DFT results

crystal & space group & method & computed band gap [eV] \\
\hline
Ni2BaSiO6 & No. 11 & r2SCAN+U & 0.54 \\
PtMn5As2 & No. 11 & r2SCAN+rVV10 & 0.00 \\
Rb5GeO3(NH)(NH2) & P-1 & B3LYP & 3.30 \\
pre-perovskite lead titanium oxide & No. 87 & G0W0 with spin-orbit coupling & 4.06 \\